First-principles data

r2SCAN+D3(BJ) run on W2VS4Se2 (P3m1), no spin finished: DOS within ~0.4 eV of E_F = 0.261 states/eV per atom
MACE-MPA-0 (machine-learned potential) run on tetragonal FePtNiCu (I-4m2) (remark: without LO-TO splitting) finished: highest Γ-point phonon frequency = 229 cm-1
r2SCAN run on Ni5Al3 (Cmmm) finished: ΔE_f = -0.58 eV/atom
r2SCAN run on monoclinic Cd6S2SeTe3 (C2/m) finished: average volume per atom = 24.7 Å³/atom
TPSSh run on C16H24Cl4CuN2 (C2) finished: net magnetization = 0.02 Bohr magnetons per atom
HSE06 run on monoclinic K2ZrTiO6 (Cm), +1.6% uniaxial strain along [100], other dimensions held finished: electron band mass = 1.51 m_e
BLYP run on rhombohedral YCuF6 (R-3m) (remark: doubtful) finished: lowest Γ-point phonon frequency excluding acoustic modes (imaginary reported as negative) = -65.89 cm-1
MACE-MPA-0 (machine-learned potential) run on Sc4CoAu2Ga (R-3m) finished: ΔE_f = -0.61 eV/atom